Calculations on ErSeI (Pmmn, No. 59) with GGA-PBE (remark: 4f moments left out) yield a total magnetic moment per atom of 0.00 μB/atom.

With r2SCAN+rVV10, we obtain for Cs2PtXe2 (I-42d) a total magnetic moment per atom of 0.00 μB/atom.

With r2SCAN meta-GGA, we obtain for RhPdIn2 (P4/mmm, No. 123) a total magnetic moment per atom of 0.00 μB/atom.

Calculations on TiRuP (Pnma, No. 62) with r2SCAN+rVV10 yield a total magnetic moment per atom of 0.00 μB/atom.

With r2SCAN meta-GGA, we obtain for LiTiIn2 (P4/mmm, No. 123) a total magnetic moment per atom of 0.12 μB/atom.

Calculations on ZnHfN2 (P3m1, No. 156) with HSE06 hybrid DFT yield a total magnetic moment per atom of 0.00 μB/atom.

Calculations on Rb2CrTe2 (Ibam, No. 72) with r2SCAN meta-GGA yield a total magnetic moment per atom of 0.80 μB/atom.

With r2SCAN meta-GGA, we obtain for GaCr2AsO8 (Imm2, No. 44) a total magnetic moment per atom of 0.33 μB/atom.

With r2SCAN+U, we obtain for SrCrO3 (P4/mmm, No. 123) a total magnetic moment per atom of 0.00 μB/atom.

Calculations on OH2I2 (Cm, No. 8) with r2SCAN+D4 yield a total magnetic moment per atom of 0.00 μB/atom.

Calculations on Ag2TeS3 (Cc, No. 9) with GGA-PBE yield a total magnetic moment per atom of 0.00 μB/atom.

With r2SCAN+U, we obtain for CaFe2F6 (C2/m, No. 12) (remark: the magnetic order is undecided) a total magnetic moment per atom of 0.89 μB/atom.